Computed values

With DFT (r2SCAN), we obtain for CaMgSe2 [R-3m] (at 600 K) a 50% thermal conductivity accumulation frequency at 100 nm grain size of 94 cm-1 and a 90% thermal conductivity accumulation frequency at 100 nm grain size of 155 cm-1.
With r2SCAN+U, we obtain for SrNi2As2O8 [R-3] (at 300 K) a 50% thermal conductivity accumulation frequency at 100 nm grain size of 112 cm-1 and a 90% thermal conductivity accumulation frequency at 100 nm grain size of 368 cm-1.